When Rb2ZrCl2Br4 in C2/m (+2% uniaxial strain along [010]) is calculated with r2SCAN meta-GGA, the strain-induced change in total energy is 0.942 meV/atom and the longitudinal stress in uniaxial tension (+) or compression (−) is 0.447 GPa.

We ran HSE06 hybrid DFT on rhombohedral NaLaIn2Cl6 in R3 and found that its bulk modulus K is 13 GPa.